First-principles data

Selenium at the oxygen position in baddeleyite (ZrO₂) (charge +3, spin 1/2, on the O site with 3 Zr at a mean 2.09 Å, about C1 symmetry, nucleus: O with 3 Zr at 2.07 to 2.18 Å, 2.49 Å from the atom with the most spin) was studied in r2SCAN on HSE06 geometries (remark: this charge is never the stable one; in a test radical the isotropic part was over 25% off the all-electron value), where its a_iso(¹⁷O) equals -36.1 MHz and its ¹⁷O anisotropic HFCC A_aniso (A∥ = A_iso + 2A_aniso) equals -22.0 MHz.
Nitrogen at the oxygen position neighboring silicon at the hafnium position in o-HfO₂ (space group Pca2₁, #29) (charge 0, spin 1/2, on the O site with 3 Hf at a mean 2.10 Å, about C1 symmetry, nucleus: O with 3 Hf at 2.01 to 2.16 Å, 2.88 Å from the atom with the most spin) was studied in r2SCAN on HSE06 geometries (remark: this charge is never the stable one; the electron may be partly the host's own; in a test radical the isotropic part was over 25% off the all-electron value), where its a_iso(¹⁷O) equals -6.68 MHz and its ¹⁷O anisotropic HFCC A_aniso (A∥ = A_iso + 2A_aniso) equals -3.04 MHz.
Within DFT-HSE06, calcium at the aluminum position neighboring fluorine at the oxygen position in corundum (Al₂O₃) (charge +2, spin 1, about C1 symmetry, nucleus: O with 3 Al at 1.86 to 1.96 Å, 1 O at 2.13 Å and 1 Ca at 2.14 Å, 2.13 Å from the atom with the most spin, mean of 2 alike) is found to have an a_iso(¹⁷O) of -33.4 MHz, a ¹⁷O anisotropic HFCC A_aniso (A∥ = A_iso + 2A_aniso) of -36.2 MHz, an e²qQ/h for ¹⁷O of -6.84 MHz, a η_EFG of 0.26, a ∫(ρ↑ − ρ↓) dV over the atom's Voronoi cell of 0.433 electrons and a Ns↑ − Ns↓ in the atom's PAW sphere of 0.011 electrons.